DFT results

ordered InSe₀.₂₅S₀.₇₅ (R3m) | hybrid DFT (HSE06) | calculated band gap: 1.53 eV
cesium magnesium thallium germanide (Cs₆MgTl₆Ge₆) (R3̄) | hybrid DFT (HSE06) | calculated band gap: 1.17 eV
γ-germanium telluride (Pnma) | HSE06 with spin-orbit coupling | calculated band gap: 0.50 eV [measured: GeTe (R3m): optical gap = 0.8 eV (crystalline, approximate absorption edge, probably Burstein-shifted above the true gap)]
BaSr2PbTe4 (Pmm2) | r2SCAN+rVV10 | calculated band gap: 2.07 eV
cesium indium hafnium oxide (CsInHf₇O₁₆) (P1) | hybrid DFT (HSE06) | calculated band gap: 5.92 eV
Zr₄O₅N₂ (I4cm) | hybrid DFT (HSE06) | calculated band gap: 3.59 eV
lanthanum platinum oxide (La₂Pt₂O₇) (Fd3̄m) | r2SCANh | calculated band gap: 2.16 eV
CuGeSiBAs₄ (I4̄) | DFT (r2SCAN) | calculated band gap: 0.00 eV
SiB2O5 (P21) | hybrid DFT (HSE06) | calculated band gap: 8.22 eV
cubic zinc telluride | hybrid DFT (HSE06) | calculated band gap: 2.32 eV [measured: band gap = 2.3 eV (zincblende)]
thallium lutetium scandium telluride (Tl₂LuSc₅Te₁₀) (C2/m) | hybrid DFT (HSE06) | calculated band gap: 1.22 eV
ordered Sn₀.₄Ge₀.₆Te (R3m) | hybrid DFT (HSE06) | calculated band gap: 0.64 eV